{"formula": "ZnMn3O4", "sg": "P21, no. 4", "xc": "r²SCAN", "bulk modulus K [GPa]": 123}